Simulation summary

We ran HSE06 hybrid DFT on a Hf substitutional on Ti in a sheet of CdCl6Ti (1 in 4) and found that its electron affinity is 5.29 eV.

We ran PBE+D3(BJ) on an atomically thin sheet of Bi2MnTe4 [R-3m] (1 layer) (remark: not the ground state) and found that its electron affinity is 4.05 eV.

We ran PBE0@PBE on the (100) surface of GeSiN2O [P21] (14.5 Å film) and found that its electron affinity is 3.02 eV.

We ran r2SCAN+rVV10 on the (10-10) surface of Pb2SeSnTe2 [P-3m1] (11.8 Å film) and found that its electron affinity is 4.00 eV.